Calculated properties

r²SCAN+SOC predicts that Sr$_{2}$La$_{2}$MgIn$_{3}$ (No. 160) (remark: doubtful: it includes the strain energy of another functional's geometry) has an alloy formation enthalpy from the R$\bar{3}$m parent compounds La$_{4}$MgIn$_{3}$ and Sr$_{4}$MgIn$_{3}$ of 15.26 meV/atom.